First-principles data

- amorphous SiO2 with a surface OH density of 4.1 nm⁻², band of the antisymmetric Si-O stretch of OH bonded to Si (mixed with the Si-O stretch of O bonded to Hf and Si; 2 modes per cell) at the reacting site before the step O-H* + (O)2Hf(NEtMe)2* → (O)3Hf(NEtMe)* + HNEtMe (earlier: Hf(NEtMe)4 binds at O-H and loses NEtMe as HNEtMe, then the grafted group loses NEtMe as HNEtMe to another O-H), 1.5 nm² cell: r2SCAN+rVV10 (remark: such values missed their lab check in r2SCAN+rVV10; one small patch, and a learned potential made the glass) harmonic wavenumber of the lowest mode in the band 1019 cm-1, highest harmonic frequency in the band 1028 cm-1
- (10-10) surface of AlN with one OH group bonded to each outermost aluminum and one hydrogen atom to each outermost nitrogen, band of the symmetric C-H stretch of CH3 bonded to N (5 modes per cell) at the reacting site after the step O-H* + Hf(NMe2)4 → O-Hf(NMe2)3* + HNMe2, 0.9 nm² cell: r2SCAN+rVV10 (remark: noisy force constants; the product may have lower forms) harmonic wavenumber of the lowest mode in the band 2888 cm-1, highest harmonic frequency in the band 2925 cm-1, vibrational wavenumber (harmonic, probing field normal to the surface) 2920 cm-1, harmonic wavenumber ν̃ probed by an in-plane electric field 2904 cm-1
- hydroxylated hexagonal La2O3(0001), with 10.0 OH per nm², band of the bend of OH bonded to three La (the 3rd highest in wavenumber of 4 such; 3 modes per cell) at the reacting site after the step O-H* + O-HfCl3* → (O)2HfCl2* + HCl (earlier: HfCl4 binds at O-H and loses Cl as HCl), 1.2 nm² cell: r2SCAN+rVV10 (remark: such values missed their lab check in r2SCAN+rVV10; one of several forms of this termination; the product may have lower forms; less sure, as it couples to atoms that were held) harmonic wavenumber of the lowest mode in the band 489 cm-1, highest harmonic frequency in the band 541 cm-1
- hydroxylated m-HfO2(-111) (2.3 terminal OH and 2.3 μ-OH per nm²), band of the bend of CH bonded to two C and Hf (mixed with the C-C stretch of CH bonded to two C and Hf; the highest in wavenumber of 6 such; 4 modes per cell) at the reacting site after the step O-H* + HfCp2Cl2 → O-Hf(C5H5)2Cl* + HCl, 1.3 nm² cell: r2SCAN+rVV10 (remark: such values missed their lab check in r2SCAN+rVV10; the product may have lower forms) harmonic wavenumber of the lowest mode in the band 1466 cm-1, highest harmonic frequency in the band 1479 cm-1
- pristine Cu(111) slab, band of the bend of CH bonded to two C and Cu (mixed with the C-C stretch of CH bonded to two C and Cu; C-C stretch of CH bonded to two C; the highest in wavenumber of 8 such; 2 modes per cell) at the reacting site after the step RuCp2 → Ru(C5H5)* + C5H5*, 0.9 nm² cell: r2SCAN+rVV10 (remark: such values missed their lab check in r2SCAN+rVV10; the product may have lower forms) harmonic wavenumber of the lowest mode in the band 1408 cm-1, highest harmonic frequency in the band 1420 cm-1
- H-passivated Si(100)-2×1 surface made up of H–Si–Si–H dimers, band of the antisymmetric N-C stretch of CH2 bonded to C and N (mixed with the rock of CH3 bonded to C; rock of CH2 bonded to C and N; 6 modes per cell) at the reacting site after the step Si-H* + Hf(NEt2)4 → Si-Hf(NEt2)3* + HNEt2, 1.2 nm² cell: r2SCAN+rVV10 (remark: the product may have lower forms) harmonic wavenumber of the lowest mode in the band 1125 cm-1, highest harmonic frequency in the band 1223 cm-1, vibrational wavenumber (harmonic, probing field normal to the surface) 1205 cm-1, harmonic wavenumber ν̃ probed by an in-plane electric field 1178 cm-1
- pristine Ir(111) slab, band of the umbrella of CH3 bonded to Si (3 modes per cell) at the reacting site before the step SiMe3* → SiMe2* + Me* (earlier: SiMe3(NMe2) dissociates at its bond to NMe2), 1.0 nm² cell: r2SCAN+rVV10 (remark: such values missed their lab check in r2SCAN+rVV10) harmonic wavenumber of the lowest mode in the band 1235 cm-1, highest harmonic frequency in the band 1247 cm-1
- hydroxylated α-Al2O3(0001) surface with 15.3 bridging OH groups per nm², band of the skeletal bend at CH bonded to two C and Ru (2 modes per cell) at the reacting site after the step Ru(chd)(CO)3 → Ru(chd)(CO)2* + CO (chd = 1,3-cyclohexadiene), 1.4 nm² cell: r2SCAN+rVV10 (remark: such values missed their lab check in r2SCAN+rVV10; the product may have lower forms) harmonic wavenumber of the lowest mode in the band 599 cm-1, highest harmonic frequency in the band 633 cm-1